We ran HSE06 hybrid DFT on a-Y2O3/a-SiO2 interface with a nearby oxygen vacancy (layer: amorphous Y2O3, distance from interface 1: 1.3 Å, bonded atoms: 4 Y) (remark: one site in one model; not converged with the cell's size; a lower structure may be missing; this method missed its lab check; includes rebonding) and found that its vertical level above valence band of amorphous Y2O3 (charge +2 to +1) is 4.98 eV, its relaxation energy after the vertical transition (charge +2 to +1) is 1.25 eV, its vertical level above valence band of amorphous Y2O3 (charge +1 to +2) is 2.16 eV, its relaxation energy after the vertical transition (charge +1 to +2) is 1.57 eV and its mass-weighted displacement ΔQ between the charge states (+2/+1) is 5.3 amu^½ Å.